Simulation summary

Formula  Method  Remark  Minimum energy thermochemically required for the reaction at 0 K [eV]
dissociative electron attachment to gas-phase MoOBr4 yielding Br⁻ and MoOBr3  PBE0-D3(BJ)//ωB97X-D3(BJ)  not checked against measurements  -1.88